DFT results

the gas-phase dissociative electron attachment e⁻ + PMe2Ph → PMePh + CH3⁻; B2GP-PLYP-D3(BJ)//ωB97X-D3(BJ) (remark: not checked against measurements); thermodynamic threshold energy at 0 K 2.99 eV
gas-phase DEA reaction SiCl<sub>3</sub>(OSiH<sub>3</sub>) + e⁻ → SiCl<sub>2</sub>(OSiH<sub>3</sub>)⁻ + Cl; r²SCAN-D4//ωB97X-D3(BJ) (remark: not checked against measurements); thermodynamic threshold energy at 0 K 2.22 eV